crystal & space group & case & method & typical nearest-neighbor distance d(Br–Br) [Å] & typical interatomic distance from bromine to the closest ruthenium atom [Å] & typical nearest-neighbor distance d(Ru–Ru) [Å] \\
\hline
Ru & P63/mmc & randomly placed Br atoms on Ru sites, 6.2 per 100 lattice sites & PBEsol & 3.49 & 2.51 & 2.59 \\